DFT results

tetragonal HfIrAu₂ (P4/mmm); rSCAN; average DOS within approximately ±0.2 eV of the Fermi level: 0.687 states/eV per atom; average Fermi velocity: 3.483 10⁵ m/s
tetragonal Co₂HfSi₂ (I4/mmm); r2SCAN+SOC; average DOS within approximately ±0.2 eV of the Fermi level: 0.425 states/eV per atom
rhombohedral ordered PbGe₀.₅Si₃.₅ (R3m); r2SCAN+SOC; average DOS within approximately ±0.2 eV of the Fermi level: 0.087 states/eV per atom
tetragonal Fe₅Ni (P4/mmm), uniaxial ε_[001] = +3%, ε⊥ = 0; LDA+SOC (remark: not the ground state); average DOS within approximately ±0.2 eV of the Fermi level: 0.960 states/eV per atom; largest on-site spin moment: 2.385 Bohr magnetons; largest orbital moment magnitude on any atom: 0.061 Bohr magnetons
WP2 (Cmc21), +1% biaxial strain in the (001) plane; WC; average DOS within approximately ±0.2 eV of the Fermi level: 0.193 states/eV per atom
Sc2TiAlC (P4/mmm); DFT-PBEsol; average DOS within approximately ±0.2 eV of the Fermi level: 0.468 states/eV per atom; VRH shear modulus G: 97.95 GPa; modulus of elasticity (Hill average): 231.8 GPa; elastic modulus C11: 269.5 GPa; elastic modulus C12: 32.54 GPa; elastic modulus C13: 51.10 GPa
trigonal SnSiC (P3̄m1), -1.5% uniaxial strain parallel to [11̄00]; SOGGA; average DOS within approximately ±0.2 eV of the Fermi level: 0.139 states/eV per atom; strain energy: 2.090 meV per atom; uniaxial normal stress (compression negative): -2.521 GPa
rhombohedral Ti₃Mo₃IrAl (R3); DFT-r2SCAN; average DOS within approximately ±0.2 eV of the Fermi level: 0.688 states/eV per atom
hexagonal MoAl (P6₃/mmc), constrained to the TaAl lattice; MS-B86bl; average DOS within approximately ±0.2 eV of the Fermi level: 0.700 states/eV per atom; average Fermi velocity: 5.557 10⁵ m/s
Mg2TiCd (P4/mmm); WC (remark: not the ground state); average DOS within approximately ±0.2 eV of the Fermi level: 0.878 states/eV per atom; average Fermi velocity: 3.322 10⁵ m/s; spin polarization near EF: -7.49 %; largest on-site spin moment: 0.657 Bohr magnetons
orthorhombic Ti₂MoPd₃Ge₃ (Amm2); BEEF-vdW; average DOS within approximately ±0.2 eV of the Fermi level: 0.843 states/eV per atom
orthorhombic Ba₂Zn₄Bi₃P (C222); DFT-HSE06 (remark: doubtful); average DOS within approximately ±0.2 eV of the Fermi level: 0.209 states/eV per atom
Al3Au4Sn (Im-3m); DFT (LDA); average DOS within approximately ±0.2 eV of the Fermi level: 0.400 states/eV per atom
cubic Ba₂IrZnO₆ (Fm3̄m), under biaxial strain of -2% in the (001) plane; SCAN+rVV10 (remark: not the ground state); average DOS within approximately ±0.2 eV of the Fermi level: 0.921 states/eV per atom; largest on-site spin moment: 0.000 Bohr magnetons
tetragonal TaNi₂Si₂ (I4/mmm), constrained to the HfNi₂Si₂ lattice; DFT (LDA); average DOS within approximately ±0.2 eV of the Fermi level: 0.443 states/eV per atom
rhombohedral Ba₂Rh₂Zn (R3̄m), under biaxial strain of -1.6% in the (0001) plane; DFT-PBEsol (remark: doubtful: the cells may differ in a second way, such as a distortion that only some of them made, so their differences needn't come from the stated change); average DOS within approximately ±0.2 eV of the Fermi level: 0.880 states/eV per atom; average in-plane stress (σxx + σyy)/2 (tensile > 0): -0.617 GPa
trigonal Ga₃AlAsSb₃ (P3m1); DFT-PBEsol; average DOS within approximately ±0.2 eV of the Fermi level: 0.039 states/eV per atom
tetragonal Zn₅Ag (P4/mmm), constrained to the Au₅Ag lattice; DFT-HSE06; average DOS within approximately ±0.2 eV of the Fermi level: 0.289 states/eV per atom
cubic ZnNi₂Sb (Fm3̄m); DFT-HSE06; average DOS within approximately ±0.2 eV of the Fermi level: 0.274 states/eV per atom; average Fermi velocity: 9.203 10⁵ m/s
ZrCoNiSi2 (I-4m2); DFT (LDA); average DOS within approximately ±0.2 eV of the Fermi level: 0.806 states/eV per atom; spin polarization near EF: 1.91 %; largest on-site spin moment: 0.244 Bohr magnetons
tetragonal BaPt₂Zn₂ (I4/mmm); DFT-PBEsol; average DOS within approximately ±0.2 eV of the Fermi level: 0.378 states/eV per atom
hexagonal LiBeP (P6₃/mmc); M11-L; average DOS within approximately ±0.2 eV of the Fermi level: 0.053 states/eV per atom
SrZn4Si3 (P4/mmm); AM05; average DOS within approximately ±0.2 eV of the Fermi level: 0.232 states/eV per atom
rhombohedral Ta₂V₃Cu (R3̄m); DFT (LDA); average DOS within approximately ±0.2 eV of the Fermi level: 1.181 states/eV per atom
VPd3Se4 (P-43m); vdW-DF-cx; average DOS within approximately ±0.2 eV of the Fermi level: 1.115 states/eV per atom
La2AsSe (P4/mmm); DFT (LDA); average DOS within approximately ±0.2 eV of the Fermi level: 0.381 states/eV per atom; average Fermi velocity: 6.678 10⁵ m/s
PbGe4Si (P3m1); DFT (LDA); average DOS within approximately ±0.2 eV of the Fermi level: 0.124 states/eV per atom
orthorhombic YHfZr₂ (Cmmm); BLYP; average DOS within approximately ±0.2 eV of the Fermi level: 1.432 states/eV per atom; average Fermi velocity: 4.110 10⁵ m/s
trigonal HfNbZnC (P3̄m1); HISS; average DOS within approximately ±0.2 eV of the Fermi level: 0.370 states/eV per atom
tetragonal BaSc₂Y (P4/mmm); rMS-RPBEl; average DOS within approximately ±0.2 eV of the Fermi level: 1.999 states/eV per atom; average Fermi velocity: 1.835 10⁵ m/s
orthorhombic Sc₃As₂S (Immm), under biaxial strain of -1% in the (100) plane; DFT-PBEsol (remark: doubtful: the average over energy may be far from the value at the Fermi level itself, and can even change the other way); average DOS within approximately ±0.2 eV of the Fermi level: 0.291 states/eV per atom
tetragonal MgZnGa (I4mm); DFT-PBEsol; average DOS within approximately ±0.2 eV of the Fermi level: 0.332 states/eV per atom; average Fermi velocity: 12.46 10⁵ m/s; elastic modulus C11: 57.70 GPa; elastic modulus C12: 58.37 GPa; elastic modulus C13: 51.05 GPa; elastic modulus C33: 66.14 GPa